Simulation summary

Formula; Method; αK_T (PBEsol, 300 K) [MPa/K]; Magnitude of (∂P/∂T)_V at 300 K from PBEsol [MPa/K]
B1 ScSb; GGA-PBEsol; 2.28; 2.28